Calculated properties

Q: What does DFT-HSE06 give for tetragonal Li2TlCl3 [P-4m2, tetragonal]?
A: The hole mass (harmonic mean over directions) is 1.698 m_e, the shear modulus (Hill average) is 9.30 GPa, the Young's modulus (Hill average) is 24.77 GPa, the elastic constant C11 is 42.60 GPa, the elastic constant C12 is 11.23 GPa and the elastic constant C13 is 19.13 GPa.

Q: What does TASK give for orthorhombic WMoSSe3 [Pmc21, orthorhombic]?
A: The hole mass (harmonic mean over directions) is 0.860 m_e.

Task: estimate the r2SCAN+D3(BJ)-ATM result for a two-dimensional crystal of trigonal GeBiTe3 [P-31m, trigonal] (4L).
Answer: hole mass (harmonic mean over directions) 0.816 m_e

Q: What does DFT-PBEsol give for monoclinic Sr4SSe3 [P2/c, monoclinic]?
A: The hole mass (harmonic mean over directions) is 0.427 m_e, the shear modulus (Hill average) is 30.44 GPa, the Young's modulus (Hill average) is 75.16 GPa, the Poisson's ratio (Hill average) is 0.234 and the longitudinal speed of sound in a polycrystal is 4.444 km/s.